| crystal | system | method | remark | ε(+1/0) − E$_{VBM}$, a-ZrO$_2$ [eV] |
|---|---|---|---|---|
| vacant O site near the boundary between non-crystalline ZrO$_2$ and non-crystalline Al$_2$O$_3$ | layer: amorphous Al$_2$O$_3$, distance from interface 2: 4.2 Å, bonded atoms: 3 Al | r2SCAN meta-GGA | one site in one model; a metastable level in HSE06; the same calculation in HSE06 missed its lab check | 2.71 |